{"formula": "NdRhSn", "sg": "P-62m", "xc": "r2SCAN", "Nd 5d PDOS at E_F (states/eV/Nd atom)": 0.84, "Rh 4d PDOS at E_F (states/eV/Rh atom)": 0.61, "Sn 5s PDOS at E_F (states/eV/Sn atom)": 0.023, "Sn 5p PDOS at E_F (states/eV/Sn atom)": 0.73}
{"formula": "C12H17ClN3O6", "sg": "Fdd2", "xc": "r²SCAN+rVV10", "atomic volume [Å^3/atom]": 9.2}
{"formula": "AgUF6", "sg": "P42/mcm", "xc": "HSE06", "theoretical band-gap energy [eV]": 3.75}
{"formula": "La6Ru2Au", "sg": "C2/m", "xc": "r2SCAN", "single-crystal elastic constant C44 [GPa]": 22.4, "single-crystal elastic constant C55 [GPa]": 17.6, "single-crystal elastic constant C66 [GPa]": 12.4, "single-crystal elastic constant C15 [GPa]": 3.7, "single-crystal elastic constant C25 [GPa]": 0.6, "single-crystal elastic constant C35 [GPa]": 2.4}
{"formula": "CaLaY2Se4", "sg": "P2/m", "xc": "r²SCAN+rVV10", "resistivity × MFP, worst axis [×10⁻¹⁶ Ω m²]": 19.2}
{"formula": "HfTaB3", "sg": "Cmcm", "xc": "r2SCAN", "ε_2^inter(3 eV)": 15, "ε_2^inter(5 eV)": 10}
{"formula": "Ir3GaAl2", "sg": "P4/mmm", "xc": "r2SCAN", "single-crystal elastic constant C11 [GPa]": 353, "single-crystal elastic constant C12 [GPa]": 201, "single-crystal elastic constant C13 [GPa]": 197, "single-crystal elastic constant C33 [GPa]": 359, "single-crystal elastic constant C44 [GPa]": 119, "single-crystal elastic constant C66 [GPa]": 124}
{"formula": "Ba2Mg2As3", "sg": "C2/m", "xc": "r²SCAN+rVV10", "effective hole mass parallel to b [m_e]": 0.34, "m_h* (⊥ ab plane) [m_e]": 0.99, "effective mass of holes in the a direction [m_e]": 8.0}